Calculated properties

r2SCAN+U predicts that ScAlV2O6 (No. 1) has a net magnetic moment of 0.40 μB/atom.
r²SCAN gives Cu5AlP (No. 123) a colour CIELAB (L*) of 78, a colour CIELAB (a*) of 3, a colour CIELAB (b*) of 7 and a colour CIELAB (C*) of 7.